r²SCAN+SOC run on Ru5Nb2Ta (space group Pbam), (100) surface, 8.1 Å thick film finished: work function = 4.20 eV
DFT-PBEsol run on IrV7 (space group I4/mmm), substitutional Mn impurity at the vanadium site (Mn_{V}) (site 2 of 3), substituted fraction x = 1/28 finished: density of states within about 0.4 eV of the Fermi level = 0.881 states/eV per atom
DFT-PBEsol run on AuNi3C (space group Pm-3m), substitutional Ga impurity at the Au site (GaAu), substituted fraction x = 1/8 (remark: doubtful) finished: net spin moment of the cell = 0.000 μB
DFT-r2SCAN run on MoNb5Ti2 (space group I4/mmm), substitutional Ta impurity at the Nb site (TaNb) (8-fold site), with 10% tantalum finished: density of states within about 0.4 eV of the Fermi level = 1.396 states/eV per atom
DFT-PBEsol run on MoW5Ta (space group Fmm2), (100) surface, 7.9 Å thick film finished: surface energy = 4.07 J/m²
SCAN+rVV10 run on TiRb2Cl4Br2 (space group I4/mmm) finished: theoretical widest gap near the Fermi level = 2.166 eV, theoretical gap between filled and empty levels = 2.166 eV
r²SCAN+SOC run on BiZn2Y5 (space group I4/mcm), substitutional In impurity at the Zn site (InZn), substituted fraction x = 1/8 finished: density of states within about 0.4 eV of the Fermi level = 0.821 states/eV per atom
DFT-HSE06 run on SnRuLa (space group C2/m), (001) surface, 5.0 Å thick film (remark: doubtful: it includes the strain energy of another functional's geometry) finished: surface energy = 0.68 J/m²